DFT results

When Cu8Ni4Sc (space group I4/mmm) is calculated with r2SCAN, the resistivity times mean free path along worst axis is 13.4 ×10⁻¹⁶ Ω m².
When AsSbSe2Y4 (space group P2/m) is calculated with r²SCAN+rVV10, the resistivity times mean free path along worst axis is 21.5 ×10⁻¹⁶ Ω m².
We ran r2SCAN on As4Ni4Ta5 (space group I4/m) and found that its resistivity times mean free path along worst axis is 26.9 ×10⁻¹⁶ Ω m².
When Li5ScSn6 (space group P2/m) is calculated with r2SCAN, the resistivity times mean free path along worst axis is 20.7 ×10⁻¹⁶ Ω m².
We ran r2SCAN on Ir2Zr (space group I41/amd) and found that its resistivity times mean free path along worst axis is 35.2 ×10⁻¹⁶ Ω m².
When AlC2TaTi2 (space group P63/mmc) is calculated with r2SCAN, the resistivity times mean free path along worst axis is 22.1 ×10⁻¹⁶ Ω m².
When Ag4SbTe2 (space group C2) is calculated with r²SCAN+rVV10, the resistivity times mean free path along worst axis is 75.7 ×10⁻¹⁶ Ω m².
We ran r²SCAN+U on CaBiFe2O6 (space group I4mm) and found that its resistivity times mean free path along worst axis is 542 ×10⁻¹⁶ Ω m².
When HfMg15 (space group P-6m2) is calculated with r2SCAN, the resistivity times mean free path along worst axis is 32.7 ×10⁻¹⁶ Ω m².
When Al4Au6La (space group P-6m2) is calculated with r2SCAN, the resistivity times mean free path along worst axis is 18.9 ×10⁻¹⁶ Ω m².
When BaNi5P2 (space group Immm) is calculated with r2SCAN, the resistivity times mean free path along worst axis is 37.4 ×10⁻¹⁶ Ω m².
We ran r2SCAN on Sr2Zn3Ga5 (space group Ibam) and found that its resistivity times mean free path along worst axis is 19.0 ×10⁻¹⁶ Ω m².